Simulation summary

| compound | symmetry | case | measured | method | remark | result |
|---|---|---|---|---|---|---|
| AuRh₃Y₂ | R3̄m, no. 166 | Cd on the Au site, 1 in 4 | - | r2SCAN+rVV10 | - | ΔE_sub 0.75 eV |
| Sr2Ir2Si | C2/c | - | - | r²SCAN | - | formation energy per atom -0.64 eV/atom |
| α-tin | Fd3̄m, no. 227 | Te substitutional, 1 in 32 | - | r²SCAN | doubtful | electronic density of states near the Fermi level (within about 0.4 eV) 0.228 states/eV per atom |
| Co₈Pt₃ | C2/m, no. 12 | - | - | r²SCAN | - | electronic density of states near the Fermi level (within about 0.4 eV) 0.838 states/eV per atom; spin polarisation near the Fermi level -70.46 %; maximum atom-resolved spin moment 2.064 Bohr magnetons |
| Ca2YAg | P4mm | (110) surface, 12.9 Å film | - | HSE06 | - | workfunction 2.96 eV |
| MoN₆Ta₅ | P31m, no. 157 | neutral missing Ta atom (6-fold site), 36-atom cell | - | PBEsol | - | electronic density of states near the Fermi level (within about 0.4 eV) 0.175 states/eV per atom |
| IrNb₃ | Pm3̄n, no. 223 | Co on the Nb site, 1 in 24 | - | r²SCAN | - | electronic density of states near the Fermi level (within about 0.4 eV) 0.730 states/eV per atom |
| 4H(b)-tantalum diselenide | - | Re on the Ta site (site 2 of 2), 1 in 12 | - | SevenNet-l3i5 (machine-learned potential) | doubtful: it includes the strain energy of another functional's geometry | ΔE_sub 1.82 eV |
| FeNbS₆Ta | P1, no. 1 | - | - | r2SCAN+D3(BJ) | doubtful | orientationally averaged effective hole mass (harmonic average) 2.713 m_0 |
| ordered Cu₂MgSi₀.₅Ge₀.₅Se₂S₂ | Amm2, no. 38 | - | - | LDA | doubtful: it includes the strain energy of another functional's geometry | enthalpy of mixing ΔH_mix from the Amm2 end members Cu₄Mg₂SiGeS₈ and Cu₄Mg₂SiGeSe₈ 5.132 meV/atom |
| C₂MoTa₂V | P3m1, no. 156 | W on the vanadium site, 1 in 4 | - | r2SCAN+rVV10 | doubtful: it includes the strain energy of another functional's geometry | ΔE_sub 0.61 eV |
| corundum-type indium oxide(112̄0) slab | - | 8.3 Å film | In2O3 (Ia-3): ionisation energy = 8.15 eV | HISS | - | E_vac − E_VBM 8.16 eV |
| Cu₃LaS₃ | R3̄, no. 148 | Bi on the S site, 1 in 12 | - | LDA | - | calculated max. energy gap near E_F 0.508 eV; calculated gap between the highest occupied and lowest unoccupied levels 0.000 eV |
| Ga₅Mn₂(100) slab | P4/mbm, no. 127 | 13.0 Å film | - | r2SCAN+rVV10 | - | electronic density of states near the Fermi level (within about 0.2 eV) 0.442 states/eV per atom; spin polarisation near the Fermi level -17.98 %; maximum atom-resolved spin moment 3.700 Bohr magnetons |
| Ni₃V | P6₃/mmc, no. 194 | - | - | PBEsol | - | electronic density of states near the Fermi level (within about 0.2 eV) 0.868 states/eV per atom; G_Hill 106.8 GPa; modulus of elasticity (Hill average) 279.3 GPa; elastic modulus C11 422.1 GPa; elastic modulus C12 169.3 GPa; elastic modulus C13 139.4 GPa |
| LaYPd4Al2 | P-6m2 | - | - | HSE06 | - | electronic density of states near the Fermi level (within about 0.4 eV) 0.416 states/eV per atom |
| rock-salt indium nitride | Fm3̄m, no. 225 | - | - | PBEsol | - | electronic density of states near the Fermi level (within about 0.4 eV) 0.093 states/eV per atom |
| L12 Ir₃Nb | - | Sc on the Nb site, 1 in 8 | - | LAK | - | electronic density of states near the Fermi level (within about 0.4 eV) 0.406 states/eV per atom |
| CNTa₄(010) slab | C2/m, no. 12 | 6.2 Å film | - | HSE06 | doubtful: it includes the strain energy of another functional's geometry | surface energy 3.53 J/m² |
| two-layer pseudowollastonite (calcium metasilicate) | - | Zr on the Ca site (site 2 of 2), 1 in 6 | - | r2SCAN+D3(BJ) | - | total spin moment m_s of the cell 2 Bohr magnetons; maximum atom-resolved spin moment 1.058 Bohr magnetons |
| Mo₃TaTi(010) slab | Fmm2, no. 42 | 6.8 Å film | - | HSE06 | - | workfunction 4.83 eV |
| Sb2CrS6 | C2/m | sheet, 2 layers | - | rVV10 | - | net spin moment 0.24 μB/atom |
| CaLa₆Te₈ | I4/mmm, no. 139 | neutral missing La atom, 30-atom cell, from the pure elements | - | HSE06 | doubtful: it includes the strain energy of another functional's geometry | formation energy E_f 2.38 eV |
| Co₄TaZr | F4̄3m, no. 216 | neutral Ta on the Zr site, 24-atom cell | - | r²SCAN | - | mean radial displacement of the defect's first coordination shell (positive outward) -0.032 Å; largest displacement magnitude among host-lattice atoms 0.110 Å |